First-principles data

clean (111) facet of Cu, reaction HfCl4 → HfCl3* + Cl* at a full inhibitor layer of benzoic acid (bound by PhCOOH → C7H5O2* + ½ H2; 5.4 per nm²), less one molecule per cell,, 1.48 nm² of surface per supercell by rev-vdW-DF2//r²SCAN+rVV10 (remark: not checked against measurements; the inhibitors move aside, over an unknown barrier; the top may be a constrained point on the way into the layer) => ΔE‡ relative to the separated reactants 1.15 eV, transition-state destabilization by the inhibitor (positive if raised), inhibited minus uninhibited surface at their respective best sites 1.79 eV
clean (0001) facet of Ru, reaction Ru(tmm)(CO)3 → C7H5O3Ru* + H* (by C-H scission; Ru(tmm)(CO)3 = tricarbonyl(trimethylenemethane)ruthenium) at a full inhibitor layer of hexafluoroacetylacetone (enol) (bound by Hhfac → C5HO2F6* + ½ H2; 2.5 per nm²), 1.57 nm² of surface per supercell by optB88-vdW//r²SCAN+rVV10 (remark: not checked against measurements; the inhibitors move aside, over an unknown barrier) => ΔE‡ relative to the separated reactants 1.04 eV, ΔE‡ (from the adsorbed state) 1.63 eV, transition-state destabilization by the inhibitor (positive if raised), inhibited minus uninhibited surface at their respective best sites 3.77 eV, reaction energy before product desorption, relative to the separated reactants 0.49 eV
a-SiO<sub>2</sub> (4.1 OH/nm²), reaction C10H23Si* + H2O → C10H24OSi + H* at a full inhibitor layer of (dimethylamino)dimethyl(octyl)silane (bound by SiMe2(nOct)(NMe2) + H* → SiC10H23* + C2H7N; 2.8 per nm²), supercell area 1.45 nm², p<sub>gas</sub> = 10 Pa by transition-state theory on r²SCAN+rVV10 (remark: this method missed its lab check on layers' densities and losses; one patch of a glass that a learned potential made; the reference surface relaxed to a lower form; the slab has a lower form) => log10 of the desorption rate constant of the gaseous product in s⁻¹ at 250 °C 8.3, log10 of the reaction probability per surface collision at 250 °C -12.8
bare TiN(100), reaction [CH3O]* + Mo(CO)6 → [CH3O]Mo(CO)5* + CO at a full inhibitor layer of trimethoxy(phenyl)silane (bound by SiPh(OMe)3 → SiC8H11O2* + CH3O*; 1.1 per nm²), 1.78 nm² cell by rev-vdW-DF2//r²SCAN+rVV10 (remark: not checked against measurements) => reaction energy before product desorption, relative to the separated reactants 0.73 eV
amorphous HfO2 with 6.7 OH per nm², reaction O-H* + HfCpCl3 → O-HfCl3* + CpH (HfCpCl3 = trichloro(cyclopentadienyl)hafnium) at a full inhibitor layer of (dimethylamino)trimethylsilane (bound by SiMe3(NMe2) + H* → SiC3H9* + C2H7N; 2.5 per nm²), 1.19 nm² cell, gas at 10 Pa by transition-state theory on rev-vdW-DF2//r²SCAN+rVV10 (remark: not checked against measurements; one patch of a glass that a learned potential made; with estimated vibrations) => log10(r<sub>net</sub> / s⁻¹) per site at 150 °C, competing reactions neglected -16.5, log10(r<sub>net</sub> / s⁻¹) per site at 250 °C, competing reactions neglected -14.0, log10(r<sub>net</sub> / s⁻¹) per site at 350 °C, competing reactions neglected -12.2
amorphous WO3 with 4.1 OH per nm² (a model of tungsten's native oxide), carrying the product of MoF6 → MoF5* + F*, reaction MoF5* + H2 → MoHF4* + HF, 1.46 nm² of surface per supercell by ωB97M-V//r²SCAN+rVV10 (remark: not checked against measurements; one patch of a glass that a learned potential made; the precursor's own reaction is doubtful) => energy of the separated products relative to the separated reactants 0.75 eV, ΔE<sub>rxn</sub> (separated reactants → separated products, surface annealed) 0.38 eV
bare amorphous Al2O3, reaction Ru(PhEt)(Et-chd) → Ru(PhEt)* + Et-chd (Ru(PhEt)(Et-chd) = (1-ethyl-1,4-cyclohexadiene)(ethylbenzene)ruthenium), 1.11 nm² cell, gas at 10 Pa by transition-state theory on optB88-vdW//r²SCAN+rVV10 (remark: r2SCAN+rVV10 missed its lab check on sticking probabilities; a higher saddle may lie on the way; a lower path may exist; crowded by its periodic images; includes a rearrangement of the surface; one patch of a glass that a learned potential made; the saddle may be that of another motion) => Arrhenius activation energy at 250 °C, relative to the adsorbed state 1.79 eV, log10(k/s⁻¹) from the adsorbed state at 250 °C -1.5
clean (110) facet of W, reaction CHO2* + H2O → HCOOH + OH* at a full inhibitor layer of HCOOH (bound by HCOOH → CHO2* + ½ H2; 7.4 per nm²), supercell area 1.48 nm², p<sub>gas</sub> = 10 Pa by transition-state theory on r²SCAN+rVV10 (remark: this method missed its lab check on layers' densities and losses; the loss may only thin the layer) => log10(r<sub>net</sub> / s⁻¹) per site at 150 °C, competing reactions neglected -9.0, log10(r<sub>net</sub> / s⁻¹) per site at 250 °C, competing reactions neglected -6.1, log10(r<sub>net</sub> / s⁻¹) per site at 350 °C, competing reactions neglected -4.1, log10(r<sub>net</sub> / s⁻¹) per site at 450 °C, competing reactions neglected -2.6
hydroxylated h-La<sub>2</sub>O<sub>3</sub>(0001) with 10.0 OH nm⁻², reaction [C4H9S]* + Ru(tmm)(CO)3 → [C4H9S]Ru(tmm)(CO)2* + CO (Ru(tmm)(CO)3 = tricarbonyl(trimethylenemethane)ruthenium) at a full inhibitor layer of butanethiol (bound by BuSH + OH* → C4H9S* + H2O; 5.8 per nm²), 1.20 nm² of surface per supercell by ωB97M-V//r²SCAN+rVV10 (remark: not checked against measurements; from a constrained structure, not a true saddle; the slab has a lower form; the surface has many forms, and lower ones may exist) => ΔE‡ relative to the separated reactants 5.74 eV, ΔE‡ (from the adsorbed state) 6.16 eV
OH/H-terminated Si(100)-(2×1) (one of each per dimer, all OH on the same side of the dimer row), reaction Si-H* + MoCl5 → Si-Cl* + MoHCl4, 1.18 nm² of surface per supercell by HSE06-D3(BJ)//r²SCAN+rVV10 (remark: r2SCAN+rVV10 missed its lab check on barriers; a lower path may exist) => ΔE‡ relative to the separated reactants -0.53 eV
amorphous MoO<sub>3</sub> with 4.1 × 10¹⁴ OH/cm² (model of Mo native oxide), reaction [C5H5N]* + Ru(tmm)(CO)3 → [C5H5N]Ru(tmm)(CO)2* + CO (Ru(tmm)(CO)3 = tricarbonyl(trimethylenemethane)ruthenium) at a full inhibitor layer of pyridine (bound by pyridine → C5H4N* + H*; 2.0 per nm²), less one molecule per cell,, 1.46 nm² of surface per supercell by HSE06-D3(BJ)//r²SCAN+rVV10 (remark: not checked against measurements; one patch of a glass that a learned potential made) => reaction energy before product desorption, relative to the separated reactants 1.30 eV
hydroxylated wurtzite ZnO(0001), with 5.6 bridging OH per nm², MoF6 adsorbed, 1.08 nm² cell by transition-state theory on r²SCAN+rVV10 (remark: not checked against measurements; includes a rearrangement of the surface; the polar slab has an unscreened field) => Arrhenius E<sub>a</sub> for molecular desorption at 250 °C 3.20 eV, log10(ν<sub>des</sub> / s⁻¹) for desorption of the intact molecule at 250 °C 17.4, 150 °C rate constant for desorption as the intact molecule, as log10(k/s⁻¹) -20.7, 250 °C rate constant for desorption as the intact molecule, as log10(k/s⁻¹) -13.4, 350 °C rate constant for desorption as the intact molecule, as log10(k/s⁻¹) -8.5, 450 °C rate constant for desorption as the intact molecule, as log10(k/s⁻¹) -4.9
θ-TaN(0001), with a full layer of NH in the places of the next N, MoF6 adsorbed, 0.89 nm² cell, gas at 10 Pa by transition-state theory on r²SCAN+rVV10 (remark: not checked against measurements; includes a rearrangement of the surface) => log₁₀ of the equilibrium fractional surface coverage of the undissociated molecule at 250 °C, reactions excluded 0.0
amorphous Si3N4 with 4.3 F and 4.3 NH per nm², tetrakis(ethylmethylamido)hafnium adsorbed, 1.16 nm² cell by transition-state theory on rev-vdW-DF2//r²SCAN+rVV10 (remark: not checked against measurements; crowded by its periodic images; one patch of a glass that a learned potential made; the slab has a lower form) => Arrhenius E<sub>a</sub> for molecular desorption at 250 °C 0.93 eV, 150 °C rate constant for desorption as the intact molecule, as log10(k/s⁻¹) 10.4, 250 °C rate constant for desorption as the intact molecule, as log10(k/s⁻¹) 12.5
clean (111) facet of Pt, tetrakis(dimethylamido)hafnium adsorbed on a full inhibitor layer of pyridine (bound by pyridine → C5H4N* + ½ H2; 4.2 per nm²), less one molecule per cell,, 1.67 nm² of surface per supercell by rev-vdW-DF2//r²SCAN+rVV10 (remark: not checked against measurements) => adsorption energy of the intact molecule, negative when bound -0.67 eV